DFT results

With DFT-r2SCAN, we obtain for Pt3AgZn4 (space group Pmmm) a mean Pt Bader volume of 19.0 Å^3, a mean Ag Bader volume of 16.3 Å^3 and a mean Zn Bader volume of 10.7 Å^3. With DFT-r2SCAN, we obtain for Gd2O2Se (gadolinium oxyselenide) (space group P-3m1, No. 164) a mean Gd Bader volume of 15.5 Å^3, a mean O Bader volume of 14.5 Å^3 and a mean Se Bader volume of 30.2 Å^3.